First-principles data

DFT (r2SCAN) gives an O atom (bonded to 2 In and 1 Zn; 3.94 Å from the defect) at interstitial H (charge -1; as H on metal; nearest metals Ga at 1.7 Å, Zn at 1.7 Å, Zn at 3.4 Å, In at 3.6 Å and Zn at 3.6 Å) in amorphous InGaZnO4 of low density (4.75 g/cm³) (remark: such values missed their lab check; a learned potential made the glass; usually not the lowest form at this charge) a quadrupole coupling C_Q of ¹⁷O of 4.73 MHz and a field-gradient asymmetry η of 0.52.